Computed values

Task: estimate the PBE0-D3(BJ) on r2SCAN+rVV10 geometries result for the reaction Hf-O + HF → Hf-F + H-O of one molecule with one Hf-O bond in amorphous phase of HfAl2O5 (for one representative 2.29 Å Hf–O bond, attacked Hf coordinated by 7 O, leaving O by 3 Hf, at 94° and 103° to the breaking bond) (remark: a learned potential made the glass).
Answer: calculated Γ-point band gap of the cell before the molecule is introduced 6.43 eV

Q: What does r2SCAN+rVV10 give for (In, Ta) co-doped monoclinic Hf0.5Zr0.5O2 (P21/c) with 6.25% In and 6.25% Ta on the cation sites (unstressed, disorder represented by a single Hf14Zr14In2Ta2O64 quasirandom cell) (remark: not checked against measurements)?
A: The smallest pseudocubic lattice constant is 5.105 Å, the intermediate pseudocubic lattice parameter is 5.201 Å and the length of the longest pseudocubic cell edge is 5.271 Å.

Task: estimate the transition-state theory on ωB97M-V//r2SCAN+rVV10 result for the reaction O-H* + MoO2Cl2 → O-MoO2Cl* + HCl at a full inhibitor layer of aniline (bound by aniline + OH* → C6H6N* + H2O; 3.4 per nm²) on a-SiO2 with an OH site density of 4.1 sites/nm² (A = 1.45 nm², P = 10 Pa) (remark: not checked against measurements; one patch of a glass that a learned potential made; the slab has a lower form; with estimated vibrations).
Answer: Arrhenius Ea of the reaction from the adsorbed state at 400 °C 1.65 eV, log10 of the rate constant from the adsorbed state in s⁻¹ at 400 °C 0.0, log10(k_rev/s⁻¹) at 400 °C 3.5 and log10 of the reaction probability at 400 °C -12.8

Task: estimate the harmonic transition-state theory on r2SCAN+rVV10//rev-vdW-DF2 result for the reaction SiHBr3* → SiHBr2* + Br* on Si-terminated hexagonal MoSi2(10-11) (remark: the same calculation in rev-vdW-DF2 missed its lab check on barriers; the saddle is mainly another motion than the bond's breaking; further bonds break past the saddle).
Answer: log10 of the rate constant of the forward reaction in s⁻¹ at 200 °C 9.3, log10 of the rate constant of the forward reaction in s⁻¹ at 300 °C 9.8, log10 of the rate constant of the forward reaction in s⁻¹ at 400 °C 10.2 and log10 γ at 300 °C, γ = reaction probability per gas-surface collision -2.8

Task: estimate the ωB97M-V//ωB97X-D3(BJ) result for gaseous WF2(NH2) (name: amidodifluorotungsten) (remark: not checked against measurements; a ground state's spin is unsure).
Answer: IP_vert 7.92 eV, IE_ad 7.85 eV, vertical electron affinity 0.40 eV and EA_adiab 0.70 eV

Task: estimate the HSE06 (relaxed in HSE06) result for fluorine incorporated in place of oxygen in a low-density amorphous InGaZnO4 network (mass density 5.24 g/cm³) (on a host O site, original nearest neighbours Ga (1.86 Å), Ga (1.88 Å) and Zn (2.04 Å)) (remark: a learned potential made the glass; not checked against measurements; one site in one model).
Answer: transition level ε(+1/-1) measured down from the CBM -0.64 eV

Task: estimate the binary-encounter-Bethe (BEB) theory on Hartree-Fock orbitals with an ωB97M-V threshold result for gaseous Pd(PF3)2 (name: bis(trifluorophosphine)palladium) (remark: not checked against measurements; Hartree-Fock's electronic state may differ from DFT's).
Answer: total electron impact ionisation cross-section at 10 eV 0.0831 Å², total electron impact ionisation cross-section at 12 eV 0.436 Å², total electron impact ionisation cross-section at 15 eV 1.43 Å², total electron impact ionisation cross-section at 20 eV 3.21 Å², total electron impact ionisation cross-section at 30 eV 7.58 Å² and total electron impact ionisation cross-section at 50 eV 12.4 Å²

Task: estimate the optB88-vdW//r2SCAN+rVV10 result for the reaction AlMe2(OiPr) → AlMe(OiPr)* + Me* (AlMe2(OiPr) = isopropoxodimethylaluminium) at a full inhibitor layer of acetylacetone (enol) (bound by Hacac → C5H7O2* + ½ H2; 2.7 per nm²), less one molecule per cell, on pristine Cu(111) (supercell area of 1.48 nm²) (remark: not checked against measurements; a lower path may exist; from a constrained structure, not a true saddle; the inhibitors move aside, over an unknown barrier).
Answer: transition-state energy referenced to the reactants at infinite separation -0.76 eV, surface reaction barrier starting from the adsorbed state 1.07 eV and inhibitor-induced shift in transition-state energy (inhibited minus uninhibited surface, each at its best site) 0.03 eV

Q: What does RPBE give for a single Cu adatom on the Mo(110) surface whose outermost layer is one-quarter W (remark: the same calculation in r2SCAN+rVV10 missed its lab check on metal adatoms; the added element's arrangement is assumed)?
A: The Ead, free-atom reference (negative for exothermic adsorption) is -2.990 eV.

Q: What does rev-vdW-DF2//r2SCAN+rVV10 give for the reaction HfCl4 → HfCl3* + Cl* at a full inhibitor layer of trimethoxy(phenyl)silane (bound by SiPh(OMe)3 → SiC9H13O3* + ½ H2; 1.3 per nm²), less one molecule per cell, on pristine W(110) (supercell area of 1.48 nm²) (remark: not checked against measurements)?
A: The transition-state energy referenced to the reactants at infinite separation is -2.70 eV, the surface reaction barrier starting from the adsorbed state is 0.06 eV, the inhibitor-induced shift in transition-state energy (inhibited minus uninhibited surface, each at its best site) is -0.08 eV and the energy change of reaction from isolated reactants to adsorbed products is -2.79 eV.

Task: estimate the r2SCAN+rVV10 result for the reaction [C5H7O2]* + Ru(C6H6)(chd) → [C5H7O2]Ru(C6H6)* + chd (Ru(C6H6)(chd) = (benzene)(1,3-cyclohexadiene)ruthenium) at a full inhibitor layer of acetylacetone (enol) (bound by Hacac → C5H7O2* + ½ H2; 2.5 per nm²) on pristine Ru(0001) (supercell area of 1.57 nm²) (remark: not checked against measurements; from a constrained structure, not a true saddle).
Answer: transition-state energy referenced to the reactants at infinite separation 2.24 eV and surface reaction barrier starting from the adsorbed state 3.12 eV

Q: What does PBEsol give for Fe in Im-3m (in shear on (110) along [1-11], other stresses relaxed)?
A: The strain along the plane normal under 21% shear is 3.4 %.